DFT results

[DFT (PBE)] SnCd₄S₃Te₂ (space group I4mm, no. 107), at 1.5 GPa: cell volume per atom = 24.5 Å^3/atom
[WC] ordered ZnSe₀.₅S₀.₅ (space group P6₃mc, no. 186): computed smallest direct gap = 1.411 eV
[optB88-vdW] ordered Sc₀.₅Al₀.₅N (space group R3̄m, no. 166), +3% uniaxial strain along [11-20], other dimensions held: computed smallest direct gap = 2.608 eV
[DFT (PBEsol)] In2GaP3 (space group P3m1): cell parameter a = 4.053 Å, c = 9.962 Å, calculated density = 4.598 g/cm3, mean NN distance = 2.447 Å, minimum first-shell distance around P = 2.352 Å, distance from P to its farthest first-shell neighbor = 2.547 Å